Computed values

cobalt oxide (CoO2) (Pnnm, #58) was studied in r²SCAN, quasi-harmonic to first order, where its r²SCAN orientation-averaged coefficient of linear thermal expansion at 300 K equals 6.9 ×10⁻⁶ K⁻¹, its r2SCAN average linear TEC in the range 300–1000 K equals 9.2 ×10⁻⁶ K⁻¹, its thermodynamic Gruneisen parameter γ_th at T = 300 K from the r2SCAN meta-GGA equals 1.43 and its (∂P/∂T)_V at 300 K (r2SCAN) equals 4.67 MPa/K.
Within r²SCAN, quasi-harmonic to first order, MgPt3O6 (Cmmm) is found to have a r²SCAN orientation-averaged coefficient of linear thermal expansion at 300 K of 5.9 ×10⁻⁶ K⁻¹, a r2SCAN average linear TEC in the range 300–1000 K of 7.4 ×10⁻⁶ K⁻¹, a thermodynamic Gruneisen parameter γ_th at T = 300 K from the r2SCAN meta-GGA of 1.36 and a (∂P/∂T)_V at 300 K (r2SCAN) of 3.63 MPa/K.
Within r²SCAN, quasi-harmonic to first order, Cs4MgBi2 (P21/c) is found to have a r²SCAN orientation-averaged coefficient of linear thermal expansion at 300 K of 33.3 ×10⁻⁶ K⁻¹, a thermodynamic Gruneisen parameter γ_th at T = 300 K from the r2SCAN meta-GGA of 1.25 and a (∂P/∂T)_V at 300 K (r2SCAN) of 0.94 MPa/K.
Within r²SCAN, quasi-harmonic to first order, AlO4Sb (I41md, #109) is found to have a r²SCAN orientation-averaged coefficient of linear thermal expansion at 300 K of 4.6 ×10⁻⁶ K⁻¹, a r2SCAN average linear TEC in the range 300–1000 K of 6.3 ×10⁻⁶ K⁻¹, a thermodynamic Gruneisen parameter γ_th at T = 300 K from the r2SCAN meta-GGA of 1.07 and a (∂P/∂T)_V at 300 K (r2SCAN) of 2.94 MPa/K.
Within r²SCAN, quasi-harmonic to first order, zinc tantalum oxide (Zn4Ta2O9) (P-3c1, #165) is found to have a r²SCAN orientation-averaged coefficient of linear thermal expansion at 300 K of 9.8 ×10⁻⁶ K⁻¹, a r2SCAN average linear TEC in the range 300–1000 K of 11.0 ×10⁻⁶ K⁻¹, a thermodynamic Gruneisen parameter γ_th at T = 300 K from the r2SCAN meta-GGA of 1.71 and a (∂P/∂T)_V at 300 K (r2SCAN) of 5.08 MPa/K.
BLaMoO6 (P21, #4) was studied in r²SCAN, quasi-harmonic to first order, where its r²SCAN orientation-averaged coefficient of linear thermal expansion at 300 K equals 7.4 ×10⁻⁶ K⁻¹, its r2SCAN average linear TEC in the range 300–1000 K equals 8.3 ×10⁻⁶ K⁻¹, its thermodynamic Gruneisen parameter γ_th at T = 300 K from the r2SCAN meta-GGA equals 0.95 and its (∂P/∂T)_V at 300 K (r2SCAN) equals 2.10 MPa/K.
spinel Al2CdS4 was studied in r²SCAN, quasi-harmonic to first order, where its r²SCAN orientation-averaged coefficient of linear thermal expansion at 300 K equals 8.3 ×10⁻⁶ K⁻¹, its r2SCAN average linear TEC in the range 300–1000 K equals 9.3 ×10⁻⁶ K⁻¹, its thermodynamic Gruneisen parameter γ_th at T = 300 K from the r2SCAN meta-GGA equals 1.17 and its (∂P/∂T)_V at 300 K (r2SCAN) equals 2.17 MPa/K.
CaF2-type CoSi2 was studied in r²SCAN, quasi-harmonic to first order, where its r²SCAN orientation-averaged coefficient of linear thermal expansion at 300 K equals 8.2 ×10⁻⁶ K⁻¹, its r2SCAN average linear TEC in the range 300–1000 K equals 9.4 ×10⁻⁶ K⁻¹, its thermodynamic Gruneisen parameter γ_th at T = 300 K from the r2SCAN meta-GGA equals 1.68 and its (∂P/∂T)_V at 300 K (r2SCAN) equals 4.73 MPa/K. Experiment gives it a linear thermal expansion coefficient of 10.14 10⁻⁶/K.
HfTaNi intermetallic (P4/mbm, #127) was studied in r²SCAN, quasi-harmonic to first order, where its r²SCAN orientation-averaged coefficient of linear thermal expansion at 300 K equals 8.5 ×10⁻⁶ K⁻¹, its r2SCAN average linear TEC in the range 300–1000 K equals 9.0 ×10⁻⁶ K⁻¹, its thermodynamic Gruneisen parameter γ_th at T = 300 K from the r2SCAN meta-GGA equals 1.83 and its (∂P/∂T)_V at 300 K (r2SCAN) equals 4.51 MPa/K.
La8NiRh5 intermetallic (I-4, #82) was studied in r²SCAN, quasi-harmonic to first order, where its r²SCAN orientation-averaged coefficient of linear thermal expansion at 300 K equals 12.5 ×10⁻⁶ K⁻¹, its r2SCAN average linear TEC in the range 300–1000 K equals 12.7 ×10⁻⁶ K⁻¹, its thermodynamic Gruneisen parameter γ_th at T = 300 K from the r2SCAN meta-GGA equals 1.38 and its (∂P/∂T)_V at 300 K (r2SCAN) equals 2.21 MPa/K.
chromium zirconium vanadium oxide (Cr2ZrVO6) (R3, #146) was studied in r²SCAN, quasi-harmonic to first order, where its r²SCAN orientation-averaged coefficient of linear thermal expansion at 300 K equals 4.8 ×10⁻⁶ K⁻¹, its r2SCAN average linear TEC in the range 300–1000 K equals 6.3 ×10⁻⁶ K⁻¹, its thermodynamic Gruneisen parameter γ_th at T = 300 K from the r2SCAN meta-GGA equals 1.01 and its (∂P/∂T)_V at 300 K (r2SCAN) equals 2.93 MPa/K.
LuIr3Si7 (R-3c) was studied in r²SCAN, quasi-harmonic to first order, where its r²SCAN orientation-averaged coefficient of linear thermal expansion at 300 K equals 6.5 ×10⁻⁶ K⁻¹, its r2SCAN average linear TEC in the range 300–1000 K equals 7.1 ×10⁻⁶ K⁻¹, its thermodynamic Gruneisen parameter γ_th at T = 300 K from the r2SCAN meta-GGA equals 1.54 and its (∂P/∂T)_V at 300 K (r2SCAN) equals 3.68 MPa/K.
As4K6Mg3S12 (I-43d, #220) was studied in r²SCAN, quasi-harmonic to first order, where its r²SCAN orientation-averaged coefficient of linear thermal expansion at 300 K equals 11.3 ×10⁻⁶ K⁻¹, its r2SCAN average linear TEC in the range 300–1000 K equals 12.2 ×10⁻⁶ K⁻¹, its thermodynamic Gruneisen parameter γ_th at T = 300 K from the r2SCAN meta-GGA equals 0.41 and its (∂P/∂T)_V at 300 K (r2SCAN) equals 0.54 MPa/K.
Within r²SCAN, quasi-harmonic to first order, BaInO3 (Pm-3m) is found to have a r²SCAN orientation-averaged coefficient of linear thermal expansion at 300 K of 16.6 ×10⁻⁶ K⁻¹, a r2SCAN average linear TEC in the range 300–1000 K of 18.0 ×10⁻⁶ K⁻¹, a thermodynamic Gruneisen parameter γ_th at T = 300 K from the r2SCAN meta-GGA of 2.29 and a (∂P/∂T)_V at 300 K (r2SCAN) of 5.59 MPa/K.
Within r²SCAN, quasi-harmonic to first order, lanthanum tantalum oxide (LaTaO4) (Cmc21, #36) is found to have a r²SCAN orientation-averaged coefficient of linear thermal expansion at 300 K of 5.2 ×10⁻⁶ K⁻¹, a r2SCAN average linear TEC in the range 300–1000 K of 6.2 ×10⁻⁶ K⁻¹, a thermodynamic Gruneisen parameter γ_th at T = 300 K from the r2SCAN meta-GGA of 0.81, a (∂P/∂T)_V at 300 K (r2SCAN) of 1.93 MPa/K, an axial thermal expansivity along a at T = 300 K from r²SCAN of 2.2 ×10⁻⁶ K⁻¹ and an α_b (300 K, r2SCAN) of 11.6 ×10⁻⁶ K⁻¹. Experimentally, LaTaO4 (layered perovskite) has a linear thermal expansion coefficient of 5.33 10⁻⁶/K (dilatometry).
lanthanum carbide (LaC2) (Immm, #71) was studied in r²SCAN, quasi-harmonic to first order, where its r²SCAN orientation-averaged coefficient of linear thermal expansion at 300 K equals 8.2 ×10⁻⁶ K⁻¹, its r2SCAN average linear TEC in the range 300–1000 K equals 9.0 ×10⁻⁶ K⁻¹, its thermodynamic Gruneisen parameter γ_th at T = 300 K from the r2SCAN meta-GGA equals 1.26 and its (∂P/∂T)_V at 300 K (r2SCAN) equals 2.34 MPa/K.
B20 MnSi (P213) was studied in r²SCAN, quasi-harmonic to first order, where its r²SCAN orientation-averaged coefficient of linear thermal expansion at 300 K equals 9.4 ×10⁻⁶ K⁻¹, its r2SCAN average linear TEC in the range 300–1000 K equals 10.4 ×10⁻⁶ K⁻¹, its thermodynamic Gruneisen parameter γ_th at T = 300 K from the r2SCAN meta-GGA equals 1.61 and its (∂P/∂T)_V at 300 K (r2SCAN) equals 4.89 MPa/K.
Within r²SCAN, quasi-harmonic to first order, delafossite AlAuO2 (R-3m, #166) is found to have a r²SCAN orientation-averaged coefficient of linear thermal expansion at 300 K of 7.2 ×10⁻⁶ K⁻¹, a r2SCAN average linear TEC in the range 300–1000 K of 8.7 ×10⁻⁶ K⁻¹, a thermodynamic Gruneisen parameter γ_th at T = 300 K from the r2SCAN meta-GGA of 1.47 and a (∂P/∂T)_V at 300 K (r2SCAN) of 4.02 MPa/K.
MgBeSiO4 (R3) was studied in r²SCAN, quasi-harmonic to first order, where its r²SCAN orientation-averaged coefficient of linear thermal expansion at 300 K equals 2.3 ×10⁻⁶ K⁻¹, its r2SCAN average linear TEC in the range 300–1000 K equals 4.4 ×10⁻⁶ K⁻¹, its thermodynamic Gruneisen parameter γ_th at T = 300 K from the r2SCAN meta-GGA equals 0.42 and its (∂P/∂T)_V at 300 K (r2SCAN) equals 1.00 MPa/K.
Within r²SCAN, quasi-harmonic to first order, zinc beryllium oxide (ZnBeO2) (I-42d, #122) is found to have a r²SCAN orientation-averaged coefficient of linear thermal expansion at 300 K of 5.4 ×10⁻⁶ K⁻¹, a r2SCAN average linear TEC in the range 300–1000 K of 7.8 ×10⁻⁶ K⁻¹, a thermodynamic Gruneisen parameter γ_th at T = 300 K from the r2SCAN meta-GGA of 0.93 and a (∂P/∂T)_V at 300 K (r2SCAN) of 2.82 MPa/K.
chromium zirconium vanadium oxide (CrZrV2O6) (R3, #146) was studied in r²SCAN, quasi-harmonic to first order, where its r²SCAN orientation-averaged coefficient of linear thermal expansion at 300 K equals 5.1 ×10⁻⁶ K⁻¹, its r2SCAN average linear TEC in the range 300–1000 K equals 6.5 ×10⁻⁶ K⁻¹, its thermodynamic Gruneisen parameter γ_th at T = 300 K from the r2SCAN meta-GGA equals 1.03 and its (∂P/∂T)_V at 300 K (r2SCAN) equals 3.01 MPa/K.
LuAP (AlLuO3) was studied in r²SCAN, quasi-harmonic to first order, where its r²SCAN orientation-averaged coefficient of linear thermal expansion at 300 K equals 7.1 ×10⁻⁶ K⁻¹, its r2SCAN average linear TEC in the range 300–1000 K equals 8.7 ×10⁻⁶ K⁻¹, its thermodynamic Gruneisen parameter γ_th at T = 300 K from the r2SCAN meta-GGA equals 1.52 and its (∂P/∂T)_V at 300 K (r2SCAN) equals 4.56 MPa/K.
sodium nitride (NaN3) (Pa-3, #205) was studied in r²SCAN, quasi-harmonic to first order, where its r²SCAN orientation-averaged coefficient of linear thermal expansion at 300 K equals 39.8 ×10⁻⁶ K⁻¹, its thermodynamic Gruneisen parameter γ_th at T = 300 K from the r2SCAN meta-GGA equals 1.42 and its (∂P/∂T)_V at 300 K (r2SCAN) equals 3.01 MPa/K.
Within r²SCAN, quasi-harmonic to first order, Li3Zn2Sn4 intermetallic (P63/mmc, #194) is found to have a r²SCAN orientation-averaged coefficient of linear thermal expansion at 300 K of 18.6 ×10⁻⁶ K⁻¹, a thermodynamic Gruneisen parameter γ_th at T = 300 K from the r2SCAN meta-GGA of 1.37 and a (∂P/∂T)_V at 300 K (r2SCAN) of 2.48 MPa/K.